Simulation summary

Q: What does r2SCAN meta-GGA give for rhombohedral CdGaPS (space group R3m, no. 160)?
A: The rms thermal displacement of Cd atoms parallel to c at 298 K is 0.105 Å, the Cd RMS displacement ⊥ c at 298 K is 0.124 Å, the rms thermal displacement of Ga atoms parallel to c at 298 K is 0.094 Å, the Ga RMS displacement ⊥ c at 298 K is 0.091 Å, the rms thermal displacement of P atoms parallel to c at 298 K is 0.092 Å and the P RMS displacement ⊥ c at 298 K is 0.086 Å.

Q: What does r2SCAN meta-GGA give for monoclinic Ba2NdAlO5 (space group P2_1, no. 4)?
A: The rms vibrational amplitude of Ba in the a direction at 298 K is 0.100 Å, the √⟨u_b²⟩ of Ba at 298 K is 0.121 Å, the rms thermal displacement of Ba atoms parallel to c at 298 K is 0.091 Å, the rms vibrational amplitude of Nd in the a direction at 298 K is 0.075 Å, the √⟨u_b²⟩ of Nd at 298 K is 0.075 Å and the rms thermal displacement of Nd atoms parallel to c at 298 K is 0.076 Å.

Task: estimate the r2SCAN meta-GGA result for Gd3WO6Cl3 (space group P63/m).
Answer: rms thermal displacement of Cl atoms parallel to c at 298 K 0.089 Å and Cl RMS displacement ⊥ c at 298 K 0.091 Å

Task: estimate the r2SCAN meta-GGA result for perovskite LaErO3.
Answer: rms vibrational amplitude of O in the a direction at 298 K 0.094 Å, √⟨u_b²⟩ of O at 298 K 0.107 Å and rms thermal displacement of O atoms parallel to c at 298 K 0.094 Å

Task: estimate the r2SCAN+U+rVV10 result for monoclinic CrCl3.
Answer: rms vibrational amplitude of Cr in the a direction at 298 K 0.094 Å, √⟨u_b²⟩ of Cr at 298 K 0.094 Å, rms thermal displacement of Cr atoms parallel to c at 298 K 0.115 Å, rms vibrational amplitude of Cl in the a direction at 298 K 0.116 Å, √⟨u_b²⟩ of Cl at 298 K 0.116 Å and rms thermal displacement of Cl atoms parallel to c at 298 K 0.128 Å

Q: What does r2SCAN meta-GGA give for trigonal SrCrTeO6 (space group P-31c, no. 163)?
A: The rms thermal displacement of Sr atoms parallel to c at 298 K is 0.077 Å, the Sr RMS displacement ⊥ c at 298 K is 0.097 Å, the rms thermal displacement of Cr atoms parallel to c at 298 K is 0.085 Å, the Cr RMS displacement ⊥ c at 298 K is 0.069 Å, the rms thermal displacement of Te atoms parallel to c at 298 K is 0.079 Å and the Te RMS displacement ⊥ c at 298 K is 0.065 Å.